Computed values

Crystal & Symmetry & Case & Functional & Remark & Result \\
\hline
monoclinic HfO$_{2}$ & P2$_{1}$/c, #14 & point defect Ta$_{\mathrm{Hf}}$, charge -1, spin 1, about C1 symmetry, nucleus: O with 2 Hf at 2.00 to 2.07 Å and 1 Ta at 2.11 Å, 2.11 Å from the atom with the most spin & PBEsol on HSE06 geometries & - & ¹⁷O hyperfine coupling (A$_{xx}$ + A$_{yy}$ + A$_{zz}$)/3 3.38 MHz; uniaxial hyperfine constant b of the oxygen-17 nucleus (A∥ = a + 2b) -1.51 MHz; ¹⁷O C$_{Q}$ -1.61 MHz; spin density integrated over the atom's Voronoi cell 0.082 electrons \\
free-standing (111) slab of monoclinic (P21/c) ZrO$_{2}$ with 8 cation layers & - & 4 H$_{2}$O adsorbed on each surface per 49 Å² cell & r2SCAN+rVV10 & not checked against measurements & longitudinal surface stress along the 7.33 Å edge of the surface cell (negative if compressive) 1.25 N/m; τ$_{⊥}$ (surface stress normal to the 7.33 Å cell edge, tension positive) -0.59 N/m; shear surface stress along the 7.33 Å cell edge (absolute value) 0.38 N/m \\
a 4-layer stack of InSe in AbbA CaaC AbbA BaaB stacking & - & sites lettered from the bottom, anions in capitals & HSE06-D3(BJ) on r2SCAN+rVV10 geometries & not checked against measurements & electrostatic potential jump from the vacuum below to the vacuum above -0.2 mV; 2D electric polarization along the upward surface normal -0.002 pC/m \\
amorphous 1:1:2 indium-gallium-zinc oxide & - & 14 O atoms (those within 4 Å of the defect) at an O vacancy holding one H (charge +1; as H on metal; the missing O was bonded to 1 In and 2 Zn; nearest metals Zn at 1.8 Å, In at 2.0 Å, Zn at 2.8 Å, Zn at 2.9 Å and Zn at 3.0 Å) & DFT-r2SCAN & not checked against measurements; a learned potential made the glass; without the cell's charged background, about 0.2 eV higher per unit of positive charge & mean initial-state O 1s core-level shift (CLS) in binding energy vs. the same atoms without the defect -0.01 eV \\
Rh(CO)(N$_{2}$)⁺ → N$_{2}$⁺ + Rh(CO) (gas phase) & - & - & ωB97M-V//ωB97X-D3(BJ) & not checked against measurements & energy of dissociation at 0 K 9.15 eV \\
adsorbate-free Si(100) with buckled Si-Si dimers in a p(2×2) arrangement & - & N atom (bonded to 3 Si of the surface) of reacted NF3 (split into N (on Si) and 3 × F (on Si)), surface coverage 0.85 nm⁻² & PBEsol ΔSCF on r2SCAN+rVV10 geometries & not checked against measurements; other products may be lower & XPS chemical shift of N 1s vs. N bonded to 3 F in NF$_{3}$(g) -11.67 eV \\
amorphous HfO$_{2}$ film on amorphous Al$_{2}$O$_{3}$ & - & Al atom (bonded to 4 O at 1.77 to 1.86 Å; 0.9 Å into the amorphous Al2O3 from the interface) in a stack & PBEsol ΔSCF on HSE06 geometries & atoms' shifts narrowly missed their lab check; one small model of the interface; the frozen core made Al's shifts 12% off in test molecules & ΔE$_{B}$(Al 2p) referenced to the average line position inside the a-Al$_{2}$O$_{3}$ layer 0.14 eV; initial-state shift ΔE$_{B}$ of the Al 2p level relative to its mean in the interior of the amorphous Al$_{2}$O$_{3}$ 0.35 eV; final-state term of ΔE$_{B}$(Al 2p) relative to the mean line inside the a-Al$_{2}$O$_{3}$ -0.21 eV \\
amorphous 5:1:6 indium-gallium-zinc oxide & - & In atom (bonded to 6 O; 2.91 Å from the defect) at interstitial H (charge +1; as a hydroxyl; nearest metals Zn at 2.3 Å, Zn at 2.5 Å, In at 2.5 Å, In at 2.7 Å and In at 2.9 Å) & LAK on r2SCAN geometries & such values missed their lab check, which had only other elements; a learned potential made the glass & indium-115 quadrupolar coupling C_Q 149 MHz \\
elementary step Ta(CH$_{3}$O)(NH)* → Ta(CH$_{3}$OH)N* on the N termination of ε-TaN(10$\bar{1}$1) & - & - & optB88-vdW//rev-vdW-DF2 & this method puts whole depositions too far uphill & reaction energy with each species adsorbed separately 1.27 eV \\
interstitial O in a stack of amorphous SiO2 between TiN(001) electrodes with 1.7 more O per nm² & - & 1.8 Å from the electrode's outer plane at interface 2, 8.6×10¹³ per cm² & LAK & one site in one model; not checked against measurements & formation energy with the electron reservoir at the electrode Fermi level and O$_{2}$ molecules as the atomic reservoir -4.32 eV \\
AlN & - & Mg$_{\mathrm{Al}}$-H$_{\mathrm{i}}$ pair, most favourable atomic arrangement for each defect charge & DD-r2SCAN & the pair may not be bound; not checked against measurements & relaxation volume in charge state -2 with the Fermi level at the valence band maximum 9.3 Å^3; defect relaxation volume in charge state -2 at E$_{F}$ = E$_{CBM}$ -4.7 Å^3; linear strain dependence of the formation energy under in-plane biaxial tension on (001), defect charge -2, Fermi level pinned at the valence band edge -375 meV/%; rate of change of the formation energy with uniaxial-stress tensile strain along [100], q = -2, Fermi energy at the valence band edge, lowest value over orientations -138 meV/%; upper limit over orientations of the formation energy vs. tensile strain slope, uniaxial stress along [100], charge -2, Fermi energy at the valence band edge -131 meV/% \\
Ag3Sb & Pmmn & r2SCAN structure, axes a < c < b & r2SCAN + spin-orbit coupling & - & ballistic-limit conductance per cross-sectional area, current crossing the (001) plane 0.201 ×10¹⁵ S/m²; ballistic-limit conductance per cross-sectional area, current crossing the (100) plane 0.262 ×10¹⁵ S/m²; ballistic-limit conductance per cross-sectional area, current crossing the (010) plane 0.216 ×10¹⁵ S/m²; ballistic-limit conductance per cross-sectional area, current crossing the (110) plane 0.253 ×10¹⁵ S/m²; ballistic-limit conductance per cross-sectional area, current crossing the (101) plane 0.247 ×10¹⁵ S/m²; ballistic-limit conductance per cross-sectional area, current crossing the (011) plane 0.215 ×10¹⁵ S/m² \\
isolated Ru atom on a suspended pristine 1H-MoSe$_{2}$ monolayer & - & - & r2SCAN+rVV10 & this method missed its lab check; a lower state that displaces an atom of the sheet isn't counted & −ΔE$_{ads}$ at the most stable site, relative to the free atom 2.47 eV; relative energy of the deepest site (zero: Ru atom in its bulk) 4.20 eV \\
low-density amorphous InGaZnO$_{4}$ (5.24 g/cm³) & - & O atom (bonded to 1 In, 1 Ga and 1 Zn; 3.17 Å from the defect) at an O vacancy holding two H (charge 0; as two H on metals; the missing O was bonded to 2 In and 2 Zn; nearest metals In at 1.9 Å, In at 2.2 Å, Zn at 2.3 Å, Zn at 2.3 Å and Ga at 3.4 Å) & HSE06 on r2SCAN geometries & such values missed their lab check; a learned potential made the glass; the sign means little, as η is near 1 & ¹⁷O C_Q 3.02 MHz \\
In$_{2}$O$_{3}$ (amorphous) & - & O atom (neighbours In at 2.10 Å (which has 5 O), In at 2.10 Å (5 O), In at 2.10 Å (5 O); 3.16 Å from the defect) at an O vacancy (charge +2; the missing O was bonded to 3 In; nearest metals In at 2.1 Å, In at 2.1 Å, In at 2.3 Å, In at 3.5 Å and In at 3.6 Å) & HSE06 ΔSCF on r2SCAN geometries & not checked against measurements; a learned potential made the glass; includes a lasting rearrangement of the glass; without the cell's charged background, about 0.2 eV higher per unit of positive charge & O 1s XPS binding energy shift vs. the mean over O atoms in the defect-free film 0.37 eV \\
Ru/TaN/Ru junction in which hcp Ru(0001) electrodes sandwich 7 atomic planes of rock-salt TaN(111) with N termination & - & bottom layer first, near-coincidence cell with 4, 3 and 4 surface unit cells, strain no more than 0.3%, twist angles between neighbouring crystals' close-packed directions θ$_{1}$ = 30°, θ$_{2}$ = 30° & DFT-r2SCAN & an idealized interface & interlayer separation, TaN to upper ruthenium 1.96 angstrom; nearest-neighbor N-Ru distance (shortest) across the upper TaN/Ru interface 2.10 angstrom; nearest-neighbor Ta-Ru distance (shortest) across the upper TaN/Ru interface 2.88 angstrom \\